Calculated properties

amorphous HfO₂ with 6.7×10¹⁴ OH/cm², reaction [C4H10O3Si]H* + Hf(NMe2)4 → [C4H10O3Si]Hf(NMe2)3* + HNMe2 (Hf(NMe2)4 = tetrakis(dimethylamido)hafnium) at a full inhibitor layer of butyltrihydroxysilane (bound by Si(nBu)(OH)3 + OH* → SiC4H11O3* + H2O; 4.2 per nm²), less one molecule per cell,, supercell area 1.19 nm², p_gas = 10 Pa / transition-state theory on optB88-vdW//r²SCAN+rVV10 (remark: not checked against measurements; one patch of a glass that a learned potential made; the reference layer relaxed to a lower form; with estimated vibrations) / log10 of the net rate per site in s⁻¹ at 150 °C, ignoring competing reactions 4.1 / log10 of the net rate per site in s⁻¹ at 250 °C, ignoring competing reactions 4.1 / log10 of the net rate per site in s⁻¹ at 350 °C, ignoring competing reactions 3.6